DFT results

HSE predicts that a F interstitial defect complexed with a C substitutional in Ge (germanium) (global-minimum configuration found for each charge state) has an Ω_rel for q = +1 with EF at the valence-band maximum of -10.4 Å^3, a V_rel (q = +1, EF = CBM) of -2.2 Å^3, a min. slope of formation energy vs. (001) biaxial tensile strain across orientational variants of the defect, q = +1, EF = VBM of 40 meV/%, a maximum dE_f/dε over defect orientations for biaxial tensile strain in the (001) plane, q = +1, EF at the VBM of 72 meV/%, a minimum ∂E_form/∂ε over orientations, uniaxial tension along [110] with lateral relaxation, charge state +1, Fermi level at Ev of -23 meV/% and a max. dE_f/dε over orientations (uniaxial stress ∥ [110], tensile ε > 0, q = +1, EF = E_VBM) of 70 meV/%.
r²SCAN predicts that an Al substitutional in Cu (copper) (Fm3̄m, No. 225) has a relaxation volume V_rel calculated with a supercell of 216 lattice sites of 2.6 Å^3, a shortest defect–Cu distance of 2.55 Å and a net atomic charge of the Al defect atom from Bader analysis of 1.75 e.
HSE gives a P vacancy defect complexed with a Si substitutional on Ga in GaP (gallium phosphide) (global-minimum configuration found for each charge state) (remark: not checked against measurements) a defect relaxation volume for q = 0 of -14.9 Å^3, a min. slope of formation energy vs. (001) biaxial tensile strain across orientational variants of the defect, charge 0 of 42 meV/%, a biaxial strain coefficient of the defect formation energy ((001) plane, tensile positive), highest value over all orientations, charge state 0 of 195 meV/%, a dE_f/dε for uniaxial stress ∥ [110] (ε > 0 in tension, q = 0, min. over orientations) of -14 meV/% and a rate of change of the formation energy with uniaxial-stress tensile strain along [110], q = 0, highest value over orientations of 172 meV/%.
DD-r2SCAN predicts that a Ge interstitial defect in quartz (silica) (P3₂21, No. 154) (most stable configuration on the diffusion path) (remark: not checked against measurements) has an Ω_rel for q = +2 with EF at the valence-band maximum of 14.9 Å^3 and a V_rel (q = +2, EF = CBM) of 56.3 Å^3.
HSE gives an Ag interstitial defect in ordered Hf₀.₅Zr₀.₅O₂ (Pc, No. 7) (atomically ordered alloy, minimum-energy site along the migration pathway) (remark: a rival form or path lies close; not checked against measurements) an Ω_rel for q = +2 with EF at the valence-band maximum of 19.2 Å^3 and a V_rel (q = +2, EF = CBM) of 22.7 Å^3.
DD-r2SCAN gives a H interstitial defect in zircon-type ZrSiO₄ (global-minimum configuration found for each charge state) (remark: not checked against measurements) an Ω_rel for q = +1 with EF at the valence-band maximum of 1.9 Å^3, a V_rel (q = +1, EF = CBM) of 6.2 Å^3, a dΔE_f/dε for (001) in-plane biaxial strain (positive in tension), q = +1, εF = 0 at the VBM of -43 meV/%, a minimum ∂E_form/∂ε over orientations, uniaxial tension along [100] with lateral relaxation, charge state +1, Fermi level at Ev of -53 meV/% and a max. dE_f/dε over orientations (uniaxial stress ∥ [100], tensile ε > 0, q = +1, EF = E_VBM) of 12 meV/%.
HSE predicts that a C substitutional in Si (silicon) (global-minimum configuration found for each charge state) has a defect relaxation volume for q = 0 of -25.7 Å^3, a dE_f/dε for biaxial strain in the (001) plane, tension positive, q = 0 of 197 meV/% and a strain coefficient of the formation energy for uniaxial stress along [110], tension positive, charge state q = 0 of 92 meV/%.
r²SCAN gives B migration by the interstitial mechanism in RhSi (Pnma) (at the highest saddle for diffusion in three dimensions, B next to 4 Rh and 3 Si, host Si displaced off the lattice sites) (remark: rough, from a coarse k-mesh) a relaxation volume ΔV_rel of 7.6 Å^3.
HSE gives Ta on Si's site in 3C-SiC (F-43m) (in its lowest form at each charge) (remark: not checked against measurements) an Ω_rel for q = +1 with EF at the valence-band maximum of 7.4 Å^3, a V_rel (q = +1, EF = CBM) of 6.9 Å^3, a dΔE_f/dε for (001) in-plane biaxial strain (positive in tension), q = +1, εF = 0 at the VBM of -141 meV/% and a first derivative of the defect formation energy with respect to tensile strain, [110] uniaxial stress, q = +1, Fermi level pinned at the top of the valence band of -75 meV/%.
r²SCAN predicts that Tc on Ga's site in InGaZnO4 (P2/m) (with its cations ordered, in its lowest form at each charge) (remark: not checked against measurements) has an Ω_rel for q = +1 with EF at the valence-band maximum of 7.7 Å^3 and a V_rel (q = +1, EF = CBM) of 10.9 Å^3.
HSE predicts that a Si substitutional on Al complexed with an O substitutional on N in AlN (aluminum nitride) (global-minimum configuration found for each charge state) (remark: the pair may not be bound; not checked against measurements) has an Ω_rel for q = +2 with EF at the valence-band maximum of -2.8 Å^3, a V_rel (q = +2, EF = CBM) of 11.2 Å^3, a dΔE_f/dε for (001) in-plane biaxial strain (positive in tension), q = +2, εF = 0 at the VBM of 255 meV/% and a first derivative of the defect formation energy with respect to tensile strain, [100] uniaxial stress, q = +2, Fermi level pinned at the top of the valence band of 90 meV/%.
GGA-PBEsol predicts that a Zr vacancy defect in rock salt zirconium nitride (remark: not checked against measurements) has a relaxation volume ΔV_rel of -3.0 Å^3, a dE_f/dε for biaxial strain in the (001) plane, tension positive of 82 meV/% and a dE_f/dε (uniaxial stress ∥ [100], tensile ε > 0) of 34 meV/%.
r²SCAN gives interstitial Cl in TiN (Fm-3m) (most stable site, Cl takes a site of N and pushes that atom out, Cl next to 6 Ti and 6 N, host N displaced off the lattice sites) (remark: rough, from a coarse k-mesh) a relaxation volume ΔV_rel of 23.0 Å^3.
r²SCAN predicts that a Hf substitutional on Al in θ-alumina (C2/m, No. 12) (global-minimum configuration found for each charge state) (remark: not checked against measurements) has an Ω_rel for q = +1 with EF at the valence-band maximum of 10.8 Å^3, a V_rel (q = +1, EF = CBM) of 18.0 Å^3, a dΔE_f/dε for (001) in-plane biaxial strain (positive in tension), q = +1, εF = 0 at the VBM of -221 meV/% and a first derivative of the defect formation energy with respect to tensile strain, [100] uniaxial stress, q = +1, Fermi level pinned at the top of the valence band of -49 meV/%.
r²SCAN gives a Mo substitutional on Al in NiAl (nickel monoaluminide) (Pm3̄m, No. 221) a relaxation volume V_rel calculated with a supercell of 216 lattice sites of 4.8 Å^3, a shortest defect–Ni distance of 2.49 Å and a net atomic charge of the Mo defect atom from Bader analysis of 0.46 e.
GGA-PBEsol predicts that Ir on Co's site in fluorite-type CoSi2 (Fm-3m) (remark: not checked against measurements) has a relaxation volume ΔV_rel of 8.0 Å^3, a dE_f/dε for biaxial strain in the (001) plane, tension positive of -75 meV/% and a dE_f/dε (uniaxial stress ∥ [100], tensile ε > 0) of -23 meV/%.
r²SCAN predicts that a vacancy of F in CaF2 (Fm-3m) (in its lowest form at each charge) (remark: not checked against measurements) has an Ω_rel for q = -1 with EF at the valence-band maximum of 8.7 Å^3, a V_rel (q = -1, EF = CBM) of -2.1 Å^3, a dΔE_f/dε for (001) in-plane biaxial strain (positive in tension), q = -1, εF = 0 at the VBM of -70 meV/% and a first derivative of the defect formation energy with respect to tensile strain, [110] uniaxial stress, q = -1, Fermi level pinned at the top of the valence band of -18 meV/%.
r²SCAN predicts that a Cl substitutional on O complexed with a C substitutional on O in monoclinic gallium oxide (global-minimum configuration found for each charge state) (remark: not checked against measurements) has an Ω_rel for q = -1 with EF at the valence-band maximum of 20.3 Å^3, a V_rel (q = -1, EF = CBM) of 13.1 Å^3, a dΔE_f/dε for (001) in-plane biaxial strain (positive in tension), q = -1, εF = 0 at the VBM of -302 meV/% and a first derivative of the defect formation energy with respect to tensile strain, [100] uniaxial stress, q = -1, Fermi level pinned at the top of the valence band of -87 meV/%.
r²SCAN predicts that a H interstitial defect complexed with a monovacancy in C (carbon) (Fd3̄m, No. 227) (global-minimum configuration found for each charge state) has an Ω_rel for q = +1 with EF at the valence-band maximum of 2.4 Å^3, a V_rel (q = +1, EF = CBM) of 3.2 Å^3, a min. slope of formation energy vs. (001) biaxial tensile strain across orientational variants of the defect, q = +1, EF = VBM of -121 meV/%, a maximum dE_f/dε over defect orientations for biaxial tensile strain in the (001) plane, q = +1, EF at the VBM of -119 meV/%, a minimum ∂E_form/∂ε over orientations, uniaxial tension along [110] with lateral relaxation, charge state +1, Fermi level at Ev of -104 meV/% and a max. dE_f/dε over orientations (uniaxial stress ∥ [110], tensile ε > 0, q = +1, EF = E_VBM) of -16 meV/%.
r²SCAN gives a Si vacancy defect in zinc blende Si₀.₅Ge₀.₅ (ordered phase of the alloy, minimum-energy defect configuration at each q) (remark: the spin is unsure; not checked against measurements) a defect relaxation volume for q = 0 of -15.7 Å^3, a min. slope of formation energy vs. (001) biaxial tensile strain across orientational variants of the defect, charge 0 of 21 meV/%, a biaxial strain coefficient of the defect formation energy ((001) plane, tensile positive), highest value over all orientations, charge state 0 of 281 meV/%, a dE_f/dε for uniaxial stress ∥ [110] (ε > 0 in tension, q = 0, min. over orientations) of 10 meV/% and a rate of change of the formation energy with uniaxial-stress tensile strain along [110], q = 0, highest value over orientations of 136 meV/%.
r²SCAN gives a Cu substitutional on Ga in GaAs (gallium arsenide) (global-minimum configuration found for each charge state) an Ω_rel for q = -1 with EF at the valence-band maximum of -5.4 Å^3, a V_rel (q = -1, EF = CBM) of -23.2 Å^3, a min. slope of formation energy vs. (001) biaxial tensile strain across orientational variants of the defect, q = -1, EF = VBM of -27 meV/%, a maximum dE_f/dε over defect orientations for biaxial tensile strain in the (001) plane, q = -1, EF at the VBM of 56 meV/%, a minimum ∂E_form/∂ε over orientations, uniaxial tension along [110] with lateral relaxation, charge state -1, Fermi level at Ev of -13 meV/% and a max. dE_f/dε over orientations (uniaxial stress ∥ [110], tensile ε > 0, q = -1, EF = E_VBM) of 27 meV/%.
r²SCAN gives a native Pt interstitial in PtAl₂ (platinum dialuminide) (Fm3̄m, No. 225) (most stable open-site configuration found, dumbbells excluded) a relaxation volume V_rel calculated with a supercell of 96 lattice sites of 5.2 Å^3 and a Q_Bader(Pt_i) of -1.74 e.
HSE gives a Si vacancy defect complexed with antisite O on the N sublattice in Si₂N₂O (disilicon dinitride oxide) (Cmc2₁, No. 36) (global-minimum configuration found for each charge state) (remark: not checked against measurements) an Ω_rel for q = -1 with EF at the valence-band maximum of -9.6 Å^3, a V_rel (q = -1, EF = CBM) of -18.9 Å^3, a dΔE_f/dε for (001) in-plane biaxial strain (positive in tension), q = -1, εF = 0 at the VBM of 6 meV/% and a first derivative of the defect formation energy with respect to tensile strain, [100] uniaxial stress, q = -1, Fermi level pinned at the top of the valence band of -39 meV/%.
r²SCAN predicts that a P substitutional in Ta (tantalum) (Im3̄m, No. 229) has a relaxation volume V_rel calculated with a supercell of 216 lattice sites of -5.7 Å^3, a shortest defect–Ta distance of 2.82 Å and a net atomic charge of the P defect atom from Bader analysis of -1.37 e.